Calculated properties

According to rev-vdW-DF2//r²SCAN+rVV10, CF2 on (2×2)-reconstructed InP(100) with one H per surface P dimer (intact molecule, surface coverage 0.72 nm^-2) (remark: not checked against measurements; at best metastable, as a reacted form is lower in r2SCAN+rVV10; a bond of the surface opens) has a ΔE_ads (negative means binding) of -1.48 eV.

At the rev-vdW-DF2 level, CH3 adsorbed on Si-terminated PtSi(011) (axes b < a < c) precovered with 3.8 CH3 per nm² (cell cross-section 1.58 nm^2) (remark: this method missed its lab check on clean surfaces) shows a binding energy to the surface (negative if bound) of -2.93 eV and a weakening of adsorption relative to the clean surface (positive if weaker) of 0.10 eV.

At the r²SCAN+rVV10 level, NF3/fluorinated β-Ga2O3(010) (F_t 2.9 nm⁻², F_br 8.7 nm⁻²) (intact molecule, surface coverage 0.73 nm^-2) (remark: not checked against measurements; the surface is metastable, as it has a lower form) shows a ΔE_ads (negative means binding) of -0.55 eV.

According to RPBE-D3//r²SCAN+rVV10, RuO4 on an initially clean (110) surface of GaAs (intact molecule, surface coverage 0.74 nm^-2) (remark: the same calculation in r2SCAN+rVV10 missed its lab check; partly dissociated, with a bond stretched by over 18%; a bond of the surface opens) has a ΔE_ads (negative means binding) of -1.71 eV.

According to RPBE-D3//r²SCAN+rVV10, BCl3 adsorbed on β-Si3N4(10-10) with 4.5 NH2 and 4.5 NH per nm² (coverage 0.76 per nm², intact) (remark: not checked against measurements) has a ΔE_ads (negative means binding) of -1.63 eV.

At the r²SCAN+rVV10 level, aniline adsorbed on GaN(0001), with three Cl for every four top Ga atoms (intact molecule, surface coverage 0.95 nm^-2) (remark: not checked against measurements; the slab has an unscreened polarization field; a bond of the surface opens) shows a ΔE_ads (negative means binding) of -0.69 eV.

At the vdW-DF2 level, BCl3 on an initially clean (110) surface of RuO2 (intact molecule, surface coverage 0.85 nm^-2) (remark: the same calculation in r2SCAN+rVV10 missed its lab check; at best metastable, as a reacted form is lower in r2SCAN+rVV10) shows a ΔE_ads (negative means binding) of -1.05 eV.

At the ωB97M-V//r²SCAN+rVV10 level, SiH2Cl2 adsorbed on fluorinated wurtzite ZnO(0001), with 5.6 bridging F per nm² (coverage 0.92 per nm², intact) (remark: not checked against measurements; the slab has an unscreened polarization field; at best metastable, as a reacted form is lower in r2SCAN+rVV10; a bond of the surface opens) shows a ΔE_ads (negative means binding) of -1.00 eV.